Computed values

SrBiO₂Br (Cmcm), (100) slab, 5.9 Å film; PBE; computed band-gap energy: 2.36 eV
fluorite-type PtIn₂, (111) slab, 11.0 Å film; PBE (remark: doubtful: it includes the strain energy of another functional's geometry); surface energy: 0.75 J/m²